Simulation summary

## ScGe2 [Cmcm]
DFT-HSE06 results
remark: doubtful: it includes the strain energy of another functional's geometry
heat of formation: -0.6 eV atom⁻¹

## Hf$_5$InN$_4$ [C2/m]
BEEF-vdW results
heat of formation: -0.8 eV atom⁻¹

## CsInBr3 [P-1]
DFT-HSE06 results
heat of formation: -1.4 eV atom⁻¹

## In$_2$Ba$_3$As$_4$ [C2/m]
DFT (LDA) results
remark: doubtful: it includes the strain energy of another functional's geometry
heat of formation: -0.9 eV atom⁻¹

## SrY2O4 [Cmcm]
SevenNet-0 (machine-learned potential) results
heat of formation: -3.3 eV atom⁻¹

## Ga$_3$Al$_3$AuLa [P4mm]
r2SCAN-L results
remark: doubtful: it includes the strain energy of another functional's geometry
heat of formation: -0.4 eV atom⁻¹

## Sr3VPO8 [R3m]
DFT-r2SCAN results
heat of formation: -3.2 eV atom⁻¹

## LaLiNaKI$_6$ [R3]
MACE-MPA-0 (machine-learned potential) results
heat of formation: -1.5 eV atom⁻¹

## Ag$_2$La$_2$O$_5$ [C2/m]
DFT-r2SCAN results
heat of formation: -2.2 eV atom⁻¹

## RuAgKCl$_6$ [P312]
DFT (LDA) results
remark: doubtful: it includes the strain energy of another functional's geometry
heat of formation: -1.0 eV atom⁻¹

## MgGa8 [I4/mmm]
DFT-HSE06 results
heat of formation: 0.0 eV atom⁻¹

## ordered ZrIrCuAl$_{0.25}$Ga$_{0.75}$ [P-43m]
DFT-r2SCAN results
heat of formation: -0.6 eV atom⁻¹

## CuMg$_3$O$_4$ [Pm-3m]
r2SCAN-L results
heat of formation: -2.4 eV atom⁻¹

## SnHf$_4$S$_{10}$ [C2/m], ultrathin sheet, layer count 1
r2SCAN+D3(BJ) results
heat of formation: -1.5 eV atom⁻¹

## Cu2VS4 [P-42m]
MS0 results
remark: doubtful: it includes the strain energy of another functional's geometry
heat of formation: -0.5 eV atom⁻¹

## Zr8Pd5Pt3Sn2Ge2Si4 [Cm]
DFT-r2SCAN results
heat of formation: -0.9 eV atom⁻¹

## Cu$_3$Pt$_2$Co$_2$ [R3m]
DFT-PBEsol results
heat of formation: 0.1 eV atom⁻¹

## NiCo$_2$Rh [P4mm]
SevenNet-l3i5 (machine-learned potential) results
heat of formation: 0.0 eV atom⁻¹

## In$_3$MgCa$_2$Sr$_2$ [R3m]
PBEsol+D3(BJ) results
remark: doubtful: it includes the strain energy of another functional's geometry
heat of formation: -0.4 eV atom⁻¹

## Pt$_5$Rh [Cmmm]
DFT-PBEsol results
heat of formation: 0.0 eV atom⁻¹

## Co2PtNiAl2 [P4mm]
MACE-MPA-0 (machine-learned potential) results
heat of formation: -0.4 eV atom⁻¹

## Hf2FePtSb2 [I-42d]
DFT-HSE06 results
remark: doubtful: it includes the strain energy of another functional's geometry
heat of formation: -0.7 eV atom⁻¹

## TiHf$_2$S$_4$Se$_2$ [C2/m], ultrathin sheet, layer count 1
optPBE-vdW results
remark: doubtful: it includes the strain energy of another functional's geometry
heat of formation: -1.5 eV atom⁻¹

## NbZr$_4$C$_2$N$_3$ [R3m]
DFT-HSE06 results
heat of formation: -1.4 eV atom⁻¹

## ZnCd$_2$SSe$_2$ [Cmc2$_1$]
DFT-r2SCAN results
heat of formation: -0.8 eV atom⁻¹

## CuAg$_3$ [R-3m]
PET-OMat-S (machine-learned potential) results
heat of formation: 0.1 eV atom⁻¹

## CuAg$_4$S$_2$ [R-3m]
BEEF-vdW results
heat of formation: 0.0 eV atom⁻¹

## In$_3$Au$_4$Sb [Pmm2]
N12 results
remark: doubtful: it includes the strain energy of another functional's geometry
heat of formation: -0.1 eV atom⁻¹

## Zr3Ga5 [Cmcm]
DFT-HSE06 results
remark: doubtful: it includes the strain energy of another functional's geometry
heat of formation: -0.7 eV atom⁻¹

## Ga$_2$SiSe [I-42d]
DFT-PBEsol results
heat of formation: -0.2 eV atom⁻¹

## Ga$_2$Ni$_4$La$_3$ [C2/m]
DFT (LDA) results
remark: doubtful: it includes the strain energy of another functional's geometry
heat of formation: -0.4 eV atom⁻¹

## GaB$_4$As$_2$P$_2$Sb [P1]
DFT-PBEsol results
heat of formation: -0.1 eV atom⁻¹